We ran DFT (r2SCAN) on a Zn atom (bonded to 4 O; 3.11 Å from the defect) at interstitial H (charge -1; as H on metal; nearest metals Ga at 1.6 Å, Zn at 3.0 Å, In at 3.0 Å, Zn at 3.1 Å and Ga at 3.2 Å) in amorphous InGaZnO4 quenched at 270 K/ps (remark: not checked against measurements; a learned potential made the glass; usually not the lowest form at this charge; includes a lasting rearrangement of the glass; without the cell's charged background, about 0.2 eV higher per unit of positive charge; with the core hole its sign may differ) and found that its initial-state Zn 1s core-level binding energy shift relative to the Zn average in the defect-free film is 0.06 eV and its defect-induced initial-state shift in the Zn 1s binding energy of the same atom is -0.08 eV.